First-principles data

Within PBE0-D3(BJ)//ωB97X-D3(BJ), an intermediate of the gas-phase oxidative addition RhCp(CO) + CH4 → RhH(CH3)Cp(CO) (singlet spin state, old bonds retained alongside the new) (remark: not checked against measurements) is found to have an enthalpy relative to the separated reactants at 298 K of -50.0 kJ mol⁻¹. the intermediate complex on the reactant side of the transition state for the gas-phase insertion SiH(CH3)3 + SiH2 → CH3SiH2SiH(CH3)CH3 (2S+1 = 1) was studied in ωB97M-V//ωB97X-D3(BJ) (remark: not checked against measurements), where its enthalpy relative to the separated reactants at 298 K equals -65.2 kJ mol⁻¹. Within PBE0-D3(BJ)//ωB97X-D3(BJ), the reactant complex of the gas-phase ligand exchange Ru(Me-amd)2(CO)2 + BH3 → RuH(Me-amd)(CO)2 + BH2N(C(CH3)(NCH3))(CH3) (singlet; Me-amd: N,N'-dimethylacetamidinate) (remark: not checked against measurements) is found to have an enthalpy relative to the separated reactants at 298 K of -129.0 kJ mol⁻¹. the product complex of the gas-phase ligand exchange TiCl4 + AlI3 → TiCl3I + AlClI2 (singlet) was studied in PBE0-D3(BJ)//ωB97X-D3(BJ) (remark: not checked against measurements), where its enthalpy relative to the separated reactants at 298 K equals -56.1 kJ mol⁻¹. the pre-reactive complex for the protonolysis reaction NbF5 + H2O2 → Nb(OOH)F4 + HF in the gas phase (2S+1 = 1) was studied in ωB97M-V//ωB97X-D3(BJ) (remark: not checked against measurements), where its enthalpy relative to the separated reactants at 298 K equals -72.4 kJ mol⁻¹. the pre-reactive complex for the protonolysis reaction AlH(CH3)2 + HCOOH → AlH(HCOO)(CH3) + CH4 in the gas phase (2S+1 = 1) was studied in PBE0-D3(BJ)//ωB97X-D3(BJ) (remark: not checked against measurements), where its enthalpy relative to the separated reactants at 298 K equals -84.3 kJ mol⁻¹. Within PW6B95-D3(BJ)//ωB97X-D3(BJ), the reactant complex of the gas-phase reaction WCl5 + Si(O)(OSiH3)2 → W(OSiCl(OSiH3)2)Cl4 (doublet; second reactant: a molecular model of a silanone, which is an Si=O; surface modeled: silica) (remark: not checked against measurements; strong spin-orbit coupling is left out) is found to have an enthalpy relative to the separated reactants at 298 K of -67.9 kJ mol⁻¹. an intermediate of the gas-phase ligand exchange Ni(tmeda)Cl2 + AlH(CH3)2 → NiH(tmeda)Cl + Al(CH3)2Cl (triplet, with both the old and the new bonds; tmeda: tetramethylethylenediamine) was studied in r²SCAN-D4//ωB97X-D3(BJ) (remark: not checked against measurements), where its enthalpy relative to the separated reactants at 298 K equals -143.3 kJ mol⁻¹.